First-principles data

gas-phase reaction Ru(OAc)3 → Ru(OAc)2 + OAc by a collision-limit estimate on ωB97M(2)//PBE0-D3(BJ) (remark: not checked against measurements) => maximum possible log10 k∞ at 200 °C, k∞ in s⁻¹ -18.0, maximum possible log10 k∞ at 300 °C, k∞ in s⁻¹ -11.3, maximum possible log10 k∞ at 400 °C, k∞ in s⁻¹ -6.7
bare monoclinic ZrO2(-111), F atom (bonded to 2 Zr of the surface) of reacted ClF3 (split into ClF (on O and Zr) and 2 × F (on Zr)), coverage 0.75 per nm² by HSE06 ΔSCF on r2SCAN+rVV10 geometries (remark: its lab check passed, but had no case like this; other products may be lower) => F 1s XPS binding energy referred to the vacuum level of the surface before adsorption and calibrated to a single measured peak 689.59 eV
wurtzite-structure AlN containing 4.17 at.% beryllium and 4.17 at.% germanium relative to total cations, zero stress, one Al44Be2Ge2N48 special quasirandom structure (SQS), single-domain by GGA-PBEsol (remark: the same calculation in r2SCAN+rVV10 missed its lab check) => piezoelectric modulus d33 5.7 pm/V, piezoelectric modulus d31 -2.4 pm/V, piezoelectric modulus d15 -2.9 pm/V, d33,f (clamped film, along c) 4.30 pm/V
gas-phase reaction GeFCl3 → GeFCl2 + Cl by ωB97M(2)//PBE0-D3(BJ) => bond-breaking enthalpy at 298 K 381.6 kJ/mol
gaseous Rh(EtCp)(C2H4)2, name: (ethylcyclopentadienyl)bis(ethylene)rhodium by binary-encounter-Bethe (BEB) theory on Hartree-Fock orbitals with an ωB97M-V threshold (remark: not checked against measurements; Hartree-Fock's electronic state may differ from DFT's) => total electron ionization (EI) cross-section maximum 31.8 Å², peak position of the electron-impact ionization cross section 75 eV
alpha-AlF3 (R-3c), antimony substitutional on aluminum (Sb_Al) by r2SCAN with HSE06 band edges (remark: the host's gap may be too narrow) => donor level (+/0) above E_v 4.18 eV, donor level (+/0) below E_c 6.34 eV, transition level (0/2−) above E_v 9.18 eV, transition level (0/2−) below E_c 1.34 eV
MoSi2 (I4/mmm), (101) surface, outer planes as cut: Mo/Si/Si/Mo at depths of 0.0/1.0/2.0/3.0 Å, axes: 3.2 × 3.2 × 7.9 Å by r2SCAN+rVV10//rev-vdW-DF2 (remark: not checked against measurements) => work function 3.7 eV; vs experimental value: MoSi2 (I4/mmm): work function = 4.73 eV
cubic In2O3, interstitial zinc (Zn_i), charge state +2, free-carrier scattering neglected, defect concentration 1 × 10²⁰ cm⁻³ by HSE06 (partly with r2SCAN force constants) + T-matrix and Boltzmann transport (remark: the same calculation in r2SCAN missed its lab check on dopants that give free carriers; the defect's scattering is probably a little low) => κ_lat at 300 K with defect-induced IFC changes alone (defect mass set to zero) 9.40 W/(m·K)
W_Ni in NiAl(110) (Al/Ni-terminated, site depth 2.1 Å) by BEEF-vdW on rescaled rev-vdW-DF2 geometries (remark: the same calculation in rev-vdW-DF2 missed its lab check on pure metals) => formation energy of substitutional W on the Ni site, referenced to solid W and ferromagnetic solid Ni 2.61 eV, E_seg (vs. equivalent site 4.2 Å deep, negative when this site is preferred) 0.23 eV
H/Ge(111), reaction SiH2Cl2(g) + H* → SiHCl2* + H2(g) (exchange with a surface group; the two bonds swap partners) at a surface Ge atom, 1.25 nm² slab cell by transition-state theory on HSE06-D3(BJ)//r2SCAN+rVV10 (remark: not checked against measurements) => log10 of the reaction rate per free site in s⁻¹ from the gas at 1 Torr and 300 °C -14.5, log10 of the reaction rate per free site in s⁻¹ from the gas at 1 Torr and 400 °C -12.0, log10 of the reaction rate per free site in s⁻¹ from the gas at 1 Torr and 500 °C -10.2, log10 of the surface reaction rate constant in s⁻¹, starting from the adsorbed state, at 300 °C -6.3, log10 of the surface reaction rate constant in s⁻¹, starting from the adsorbed state, at 400 °C -3.5, log10 of the surface reaction rate constant in s⁻¹, starting from the adsorbed state, at 500 °C -1.5
gaseous TaCl3(NH2), name: amidotrichlorotantalum by ωB97M-V//ωB97X-D3(BJ) (remark: spin-contaminated) => ΔE for anion relaxation from the neutral equilibrium structure -0.68 eV
α-quartz SiO2(0001) with 9.7 OH per nm² before adsorption, all in geminal Si(OH)2 pairs, after taking up 4.2 HCl per nm², reaction HCl(g) → HCl(surface, split or whole), lateral cell area of 1.44 nm² by HSE06//r2SCAN+rVV10 (remark: not checked against measurements) => integral reaction energy at this coverage, averaged from zero coverage -0.19 eV, mean reaction energy between 2.8 nm⁻² and this coverage -0.24 eV